First-principles data

cubic SrTiO3 in Pm-3m, Ca on Sr's site by hybrid DFT (HSE06) (remark: the carriers may be the host's own; a charge may not be stable; the host's gap is unsure) → (2+/0) thermodynamic transition level above the valence band edge 0.66 eV, (2+/0) thermodynamic transition level below the conduction band edge 2.67 eV
4H-carborundum, As–Cl complex (As_Si–Cl_C), at h-C and h-Si lattice sites, total magnetization 0 μB for q = 0 and 1 μB for q = -1 by DFT (r2SCAN) (remark: depends on the cell's size; one charge would lose its carrier to a band; this method missed its lab check) → (0/1-) thermodynamic transition level above the valence band edge 2.62 eV, (0/1-) thermodynamic transition level below the conduction band edge -0.02 eV
CuAu-type In0.5Ga0.5As, S–vacancy complex (S_As–V_In), ordered phase of the alloy, minimum-energy defect configuration at each q by DFT (r2SCAN) (remark: one charge would lose its carrier to a band; not checked against measurements) → (1-/2-) thermodynamic transition level above the valence band edge 0.33 eV, ∂(ε(-1/-2) − E_VBM)/∂P 4 meV/GPa, d[EC − ε(-1/-2)]/dP 92 meV/GPa
Zr_B in free-standing monolayer h-BN by dielectric-dependent range-separated hybrid r2SCAN (remark: the electrons may not be bound; such values missed their lab check) → (0/1-) thermodynamic transition level above the valence band edge 6.58 eV, (0/-1) transition level referenced to vacuum -1.26 eV
rutile germanium(IV) oxide, Ir incorporated on the Ge sublattice (Ir_Ge), total spin moment of 1 μB in the 0 charge state and 0 μB in the -1 charge state by hybrid DFT (HSE06) → (0/1-) thermodynamic transition level above the valence band edge 2.79 eV, (0/1-) thermodynamic transition level below the conduction band edge 0.98 eV
cubic boron monoarsenide in F-43m, no. 216, Si–vacancy complex (Si_B–V_B), lowest-energy structure taken separately for each charge by DD-r2SCAN (remark: the spin is unsure; not checked against measurements) → (0/1-) thermodynamic transition level above the valence band edge 0.78 eV, ∂(ε(0/-1) − E_VBM)/∂P -2 meV/GPa, d[EC − ε(0/-1)]/dP -4 meV/GPa
A-type lanthanum sesquioxide, Ni incorporated on the La sublattice (Ni_La), overall spin moment 2 μB when the defect charge is -1, 1 μB when it is -2, metastable arrangement when it is -2 by DFT (r2SCAN) (remark: it has rearranged away from the named sites; this method missed its lab check) → (1-/2-) thermodynamic transition level above the valence band edge 2.78 eV, (1-/2-) thermodynamic transition level below the conduction band edge 1.45 eV
HfZrO4 in Pc, N on O's site, on the O site with 2 Hf + 2 Zr neighbours at a mean 2.19 Å, and after taking an electron on the O site with 2 Hf + 2 Zr neighbours at a mean 2.19 Å, net spin 0 μB at charge +5 and 1 μB at charge +4, in a metastable form at charge +4 by DD-r2SCAN (remark: it has rearranged away from the named sites; one charge is never the lowest (negative U); an unsure charge correction; a lower structure may be missing) → (5+/4+) thermodynamic transition level above the valence band edge 4.22 eV, (5+/4+) thermodynamic transition level below the conduction band edge 2.11 eV
ZnO (zinc monoxide), Mo incorporated on the Zn sublattice (Mo_Zn), total spin moment of 1 μB in the +3 charge state and 2 μB in the +2 charge state by hybrid DFT (HSE06) → (3+/2+) thermodynamic transition level above the valence band edge 1.10 eV, (3+/2+) thermodynamic transition level below the conduction band edge 1.44 eV
GaAs (gallium monoarsenide), Cu–H complex (Cu_Ga–H_i), total spin moment of 1 μB in the 0 charge state and 0 μB in the -1 charge state by DD-r2SCAN → (0/1-) thermodynamic transition level above the valence band edge 0.25 eV, (0/1-) thermodynamic transition level below the conduction band edge 1.09 eV
palladium adatom on free-standing single-layer 1T-SnSe2 by dielectric-dependent range-separated hybrid r2SCAN (remark: depends on the cell's size; the adatom has sunk in, nearly as a split interstitial; the defect holds the carrier little better than the perfect sheet does; such values missed their lab check) → (2+/1+) thermodynamic transition level above the valence band edge -0.02 eV, (2+/1+) thermodynamic transition level below the conduction band edge 2.38 eV, (+2/+1) transition level referenced to vacuum -7.07 eV
2H-moly disulfide, Ti interstitial (Ti_i) by hybrid DFT (HSE06) (remark: a lower state may be missing; a less sure level; less sure for a partly filled d or f shell; a charge may not be stable; this method missed its lab check) → (3+/2+) thermodynamic transition level above the valence band edge 0.04 eV